DFT results

Q: What does r²SCAN give for the neutral Y_Ba defect in BaYAgSSe₂ (Cmcm) (calculated in a cell of 36 atoms)?
A: The mean outward shift of the defect site's first shell of neighbours is -0.172 Å and the largest shift of a host atom is 0.229 Å.